DFT results

RbAgPdF5 (space group Imma, No. 74)
functional: r²SCAN
field gradient Vzz (Rb): -3.51 ×10²¹ V/m²
field gradient's asymmetry (Rb): 0.45
quadrupole coupling size (Rb): 11.3 MHz
highest NQR line (Rb): 5.85 MHz
field gradient Vzz (Ag): 13.9 ×10²¹ V/m²
field gradient's asymmetry (Ag): 0.01

C8H6ClN3O (space group P-1, No. 2)
functional: r²SCAN+rVV10
field gradient Vzz (O): 11.9 ×10²¹ V/m²
field gradient's asymmetry (O): 0.97
quadrupole coupling size (O): 7.39 MHz
highest NQR line (O): 1.96 MHz
field gradient Vzz (Cl): 34.3 ×10²¹ V/m²
field gradient's asymmetry (Cl): 0.10

Mg2Pd2Bi (space group P4/mbm, No. 127)
functional: r²SCAN
field gradient Vzz (Mg): 1.56 ×10²¹ V/m²
field gradient's asymmetry (Mg): 0.52
quadrupole coupling size (Mg): 7.52 MHz
highest NQR line (Mg): 2.15 MHz
field gradient Vzz (Pd): -1.81 ×10²¹ V/m²
field gradient's asymmetry (Pd): 0.30

C22H32Cl2Cu2N6O10 (space group P-1, No. 2)
functional: r²SCAN+rVV10
field gradient Vzz (Cu): 1.73 ×10²¹ V/m²
field gradient's asymmetry (Cu): 0.54
quadrupole coupling size (Cu): 9.19 MHz
highest NQR line (Cu): 4.81 MHz
field gradient Vzz (Cl): 0.42 ×10²¹ V/m²
field gradient's asymmetry (Cl): 0.50

CeCr4Al8 (space group I4/mmm, No. 139)
functional: r²SCAN
field gradient Vzz (Cr): -3.09 ×10²¹ V/m²
field gradient's asymmetry (Cr): 0.73
quadrupole coupling size (Cr): 11.2 MHz
highest NQR line (Cr): 6.08 MHz

Ni3Zn2 (space group Fdd2)
functional: r²SCAN
field gradient Vzz (Zn): -1.38 ×10²¹ V/m²
field gradient's asymmetry (Zn): 0.79
quadrupole coupling size (Zn): 4.08 MHz
highest NQR line (Zn): 1.12 MHz

Ba3Ir4Zn2 (space group C2/m, No. 12)
functional: r²SCAN
field gradient Vzz (Zn): 10.6 ×10²¹ V/m²
field gradient's asymmetry (Zn): 0.55
quadrupole coupling size (Zn): 31.4 MHz
highest NQR line (Zn): 8.94 MHz

NaInGeTe4 (space group I-4, No. 82)
functional: r²SCAN+rVV10
field gradient Vzz (Te): -48.6 ×10²¹ V/m²
field gradient's asymmetry (Te): 0.82

NaTlGe2Cl6 (space group C2/c, No. 15)
functional: r²SCAN+rVV10
field gradient Vzz (Ge): -10.2 ×10²¹ V/m²
field gradient's asymmetry (Ge): 0.29
quadrupole coupling size (Ge): 48.2 MHz
highest NQR line (Ge): 7.98 MHz

Mg3Ti2VN6 (space group P-1, No. 2)
functional: r²SCAN
field gradient Vzz (V): -3.88 ×10²¹ V/m²
field gradient's asymmetry (V): 0.43
quadrupole coupling size (V): 4.87 MHz
highest NQR line (V): 1.03 MHz

C13H13N3O (space group Pc)
functional: r²SCAN+rVV10
field gradient Vzz (O): -14.1 ×10²¹ V/m²
field gradient's asymmetry (O): 0.45
quadrupole coupling size (O): 8.73 MHz
highest NQR line (O): 2.53 MHz

NbRh6Ga5 (space group Immm, No. 71)
functional: r²SCAN
field gradient Vzz (Nb): -1.00 ×10²¹ V/m²
field gradient's asymmetry (Nb): 0.86
quadrupole coupling size (Nb): 7.77 MHz
highest NQR line (Nb): 1.21 MHz

LiTl2SnI5 (space group Cmc21, No. 36)
functional: r²SCAN+rVV10
field gradient Vzz (Li): 0.075 ×10²¹ V/m²
field gradient's asymmetry (Li): 0.21
quadrupole coupling size (Li): 0.073 MHz
highest NQR line (Li): 0.037 MHz
field gradient Vzz (Sn): -2.85 ×10²¹ V/m²
field gradient's asymmetry (Sn): 0.45

BaAuCmSe3 (space group Cmcm)
functional: r²SCAN+rVV10
field gradient Vzz (Ba): 1.33 ×10²¹ V/m²
field gradient's asymmetry (Ba): 0.59
quadrupole coupling size (Ba): 7.58 MHz
highest NQR line (Ba): 4.01 MHz

TaV2B4 (space group Immm, No. 71)
functional: r²SCAN
field gradient Vzz (Ta): 7.60 ×10²¹ V/m²
field gradient's asymmetry (Ta): 0.19
quadrupole coupling size (Ta): 583 MHz
highest NQR line (Ta): 124 MHz
field gradient Vzz (V): -1.83 ×10²¹ V/m²
field gradient's asymmetry (V): 0.39

CaLaPt2 (space group Amm2, No. 38)
functional: r²SCAN
field gradient Vzz (Ca): -0.35 ×10²¹ V/m²
field gradient's asymmetry (Ca): 0.20
quadrupole coupling size (Ca): 0.345 MHz
highest NQR line (Ca): 0.074 MHz
field gradient Vzz (La): 1.70 ×10²¹ V/m²
field gradient's asymmetry (La): 0.56